Computed values

compound & symmetry & case & functional & result & experimental value \\
\hline
Bi$_2$CrS$_4$ & Pm & - & r²SCAN+rVV10 & calculated density 6.42 g/cc; decomposition energy ΔE$_d$ (compound minus competing phases) 88 meV atom⁻¹; energy of cohesion 3.59 eV per atom; density of states at the Fermi level 0.14 per eV per atom & - \\
BaBiFS$_2$ & Pmn2$_1$ & - & r²SCAN+rVV10 & calculated density 5.71 g/cc; decomposition energy ΔE$_d$ (compound minus competing phases) 16 meV atom⁻¹; energy of cohesion 4.37 eV per atom & - \\
CuFeSe$_2$ & P1 & - & r²SCAN+rVV10 & calculated density 5.53 g/cc; decomposition energy ΔE$_d$ (compound minus competing phases) 43 meV atom⁻¹; energy of cohesion 3.94 eV per atom & CuFeSe2 (eskebornite, Pm-3m): density 5.35 g/cm³ (directly measured) \\
Cu2FeF6 & P1 & - & r²SCAN+U & calculated density 4.72 g/cc; decomposition energy ΔE$_d$ (compound minus competing phases) 50 meV atom⁻¹; density of states at the Fermi level 0.32 per eV per atom & - \\
O$_2$Si & R$\bar{3}$m & non-spin-polarized & r²SCAN+rVV10 & calculated density 2.30 g/cc; energy of cohesion 6.52 eV per atom & O2Si (hexagonal quartz-like): density 2.65 g/cm³; O2Si (phase not stated): cohesive energy 6.43 eV per atom (heats of formation) \\
CoCsO$_2$ & Fdd2 & - & r²SCAN+U & calculated density 5.18 g/cc; decomposition energy ΔE$_d$ (compound minus competing phases) 27 meV atom⁻¹ & - \\
LaRuSiO5 & C2/c & - & r²SCAN+rVV10 & calculated density 5.96 g/cc; decomposition energy ΔE$_d$ (compound minus competing phases) 98 meV atom⁻¹; energy of cohesion 6.43 eV per atom & - \\
CuNiCoSnS4 & P4/nmm & - & r²SCAN+rVV10 & calculated density 4.79 g/cc; decomposition energy ΔE$_d$ (compound minus competing phases) 215 meV atom⁻¹; energy of cohesion 4.02 eV per atom; density of states at the Fermi level 0.22 per eV per atom & - \\
Al2BN3 & P21 & no spin & r²SCAN & calculated density 3.07 g/cc; energy of cohesion 6.10 eV per atom & - \\
CS$_2$ & P4$_2$/nmc & - & vdW-DF-cx & calculated density 2.81 g/cc; decomposition energy ΔE$_d$ (compound minus competing phases) 667 meV atom⁻¹ & CS2 (phase not stated): density 1.5539 g/cm³ (157.5 K) \\
Os₃MnLi & P3̄m1 & - & r²SCAN & calculated density 14.42 g/cc; decomposition energy ΔE$_d$ (compound minus competing phases) 58 meV atom⁻¹; energy of cohesion 5.82 eV per atom; density of states at the Fermi level 0.53 per eV per atom & - \\
AgGa$_2$Pd & C2/m & - & r²SCAN & calculated density 8.91 g/cc; decomposition energy ΔE$_d$ (compound minus competing phases) 21 meV atom⁻¹; energy of cohesion 3.48 eV per atom; density of states at the Fermi level 0.27 per eV per atom & - \\
Hf10Rh4Zn & I4/mmm & - & r²SCAN & calculated density 13.35 g/cc; decomposition energy ΔE$_d$ (compound minus competing phases) -1 meV atom⁻¹; energy of cohesion 6.35 eV per atom; density of states at the Fermi level 0.63 per eV per atom & - \\
BrF5 & Cmc21 & - & r²SCAN+rVV10 & calculated density 3.39 g/cc; decomposition energy ΔE$_d$ (compound minus competing phases) 6 meV atom⁻¹; energy of cohesion 2.02 eV per atom & density 3.09 g/cm³ (212 K) \\
O$_9$V$_3$Zr & Cc & - & r²SCAN+U & calculated density 2.92 g/cc; decomposition energy ΔE$_d$ (compound minus competing phases) 50 meV atom⁻¹ & - \\
Ag3Cu2F9 & R-3c & - & r²SCAN & calculated density 6.13 g/cc; decomposition energy ΔE$_d$ (compound minus competing phases) 100 meV atom⁻¹; energy of cohesion 3.17 eV per atom & - \\
Ba$_2$BiSbSr$_2$Te & I2$_1$2$_1$2$_1$ & - & r²SCAN+rVV10 & calculated density 5.60 g/cc; decomposition energy ΔE$_d$ (compound minus competing phases) 13 meV atom⁻¹; energy of cohesion 3.79 eV per atom & - \\
Mn$_8$Nb$_3$Sn$_4$Ta & Pm$\bar{3}$m & - & r²SCAN & calculated density 8.65 g/cc; decomposition energy ΔE$_d$ (compound minus competing phases) 16 meV atom⁻¹; energy of cohesion 4.23 eV per atom; density of states at the Fermi level 0.39 per eV per atom & - \\
O$_7$SnTiW & P2$_1$/c & - & r²SCAN+rVV10 & calculated density 6.81 g/cc; decomposition energy ΔE$_d$ (compound minus competing phases) 48 meV atom⁻¹; energy of cohesion 6.16 eV per atom & - \\
GeRh$_2$Sn$_6$ & P6$_3$/mmc & - & r²SCAN & calculated density 7.76 g/cc; decomposition energy ΔE$_d$ (compound minus competing phases) 128 meV atom⁻¹; energy of cohesion 3.96 eV per atom; density of states at the Fermi level 0.46 per eV per atom & - \\
AgInS2 & P63mc & - & r²SCAN & calculated density 5.49 g/cc; energy of cohesion 3.33 eV per atom & AgInS2 (chalcopyrite, I-42d): density 5 g/cm³ (low-temperature form) \\
orthorhombic I O$_2$Ti & - & - & r²SCAN & calculated density 4.61 g/cc; decomposition energy ΔE$_d$ (compound minus competing phases) 56 meV atom⁻¹; energy of cohesion 6.73 eV per atom & density 4.1 g/cm³ (brookite, specific gravity); O2Ti (phase not stated): cohesive energy 6.45 eV per atom (heats of formation) \\
Cu2Se3 & Cmc21 & - & r²SCAN+rVV10 & calculated density 6.09 g/cc; decomposition energy ΔE$_d$ (compound minus competing phases) 18 meV atom⁻¹; energy of cohesion 3.42 eV per atom; density of states at the Fermi level 0.50 per eV per atom & - \\
Al$_3$Cu$_2$Ni$_8$Ta$_2$Zn$_5$ & R3m & - & GGA-PBEsol & calculated density 9.20 g/cc; decomposition energy ΔE$_d$ (compound minus competing phases) 32 meV atom⁻¹; density of states at the Fermi level 0.46 per eV per atom & - \\
F$_6$HgPb$_2$ & Cmce & - & r²SCAN & calculated density 8.69 g/cc; decomposition energy ΔE$_d$ (compound minus competing phases) 13 meV atom⁻¹; energy of cohesion 3.50 eV per atom & - \\
GaSbSn$_2$ & I$\bar{4}$2m & - & r²SCAN+rVV10 & calculated density 5.63 g/cc; decomposition energy ΔE$_d$ (compound minus competing phases) 24 meV atom⁻¹; energy of cohesion 3.27 eV per atom; density of states at the Fermi level 0.01 per eV per atom & - \\
CEuNi$_3$Sm$_4$ & Cmcm & - & r²SCAN & calculated density 7.76 g/cc; decomposition energy ΔE$_d$ (compound minus competing phases) 46 meV atom⁻¹; density of states at the Fermi level 0.57 per eV per atom & - \\
CaMoO$_3$ & Pbcm & - & r²SCAN+rVV10 & calculated density 5.17 g/cc; decomposition energy ΔE$_d$ (compound minus competing phases) 43 meV atom⁻¹; energy of cohesion 6.00 eV per atom; density of states at the Fermi level 0.28 per eV per atom & CaMoO3 (perovskite type, Pnma): density 5.171 g/cm³ (X-ray cell volume) \\
Ge$_6$HfMn$_6$ & P6/mmm & - & r²SCAN & calculated density 8.59 g/cc; decomposition energy ΔE$_d$ (compound minus competing phases) 6 meV atom⁻¹; energy of cohesion 4.03 eV per atom; density of states at the Fermi level 0.25 per eV per atom & - \\
Bi3O4 & P222 & - & r²SCAN+rVV10 & calculated density 9.25 g/cc; decomposition energy ΔE$_d$ (compound minus competing phases) 109 meV atom⁻¹; energy of cohesion 3.89 eV per atom & - \\
Ag$_2$GeIn & P6$_3$/mmc & - & r²SCAN & calculated density 8.70 g/cc; decomposition energy ΔE$_d$ (compound minus competing phases) 199 meV atom⁻¹; energy of cohesion 2.85 eV per atom; density of states at the Fermi level 0.28 per eV per atom & - \\
Al$_5$Hf$_2$Ni$_6$ & Pm$\bar{3}$ & - & r²SCAN & calculated density 8.11 g/cc; decomposition energy ΔE$_d$ (compound minus competing phases) 38 meV atom⁻¹; energy of cohesion 5.14 eV per atom; density of states at the Fermi level 0.46 per eV per atom & - \\